optB88-vdW//rev-vdW-DF2 gives the reaction Ru(cod)(CO)3* + O* → Ru(cod)(CO)2* + CO2* on Ru(0001) (cod: 1,5-cyclooctadiene) (remark: this method puts whole depositions too far uphill; a ligand is bound by another atom than usual) a reaction energy (each species adsorbed separately) of 1.01 eV.
rev-vdW-DF2//r2SCAN+rVV10 predicts that the reaction MoF6 → MoF4* + F* + F* on clean Mo(110) surface (1.12 nm² cell) (remark: not checked against measurements) has a reaction energy (from the separated reactants to the adsorbed products, with the surface annealed) of -5.26 eV.